Calculated properties

Crystal & Symmetry & System & Method & Remark & Magnetic moment per atom [μB/atom] \\
\hline
Mn2CoMg & F-43m, No. 216 & - & PBEsol+SOC & not the ground state & 1.90 \\
CoPd2 & I4/mmm & - & hybrid DFT (HSE06) & - & 0.95 \\
La2Ni3MnSn4 & P-4m2, No. 115 & - & DFT-PBEsol & not the ground state & 0.32 \\
VFeGaC & P-3m1, No. 164 & - & HISS & - & 0.56 \\
ScVB2O6 & R-3, No. 148 & - & hybrid DFT (HSE06) & - & 0.20 \\
ZrMnGe & I4/mmm & - & DFT (r2SCAN) & - & 1.24 \\
CuSn2Zn3O6 & P4mm, No. 99 & - & r2SCAN+rVV10 & - & 0.02 \\
Pt2NiZn & Pmmm, No. 47 & spins antiparallel between neighbouring (100) planes & DFT (r2SCAN) & - & 0.00 \\
Ni2CoPb & F-43m, No. 216 & - & DFT-PBEsol & doubtful & 0.25 \\
Fe6Co2MnNi & P4mm & - & mBEEF & - & 2.18 \\
MoCo2Al & Fm-3m & spins parallel & DFT (LDA) & - & 0.44 \\
orthorhombic yttrium nickelate perovskite & - & - & hybrid DFT (HSE06) & - & 0.20 \\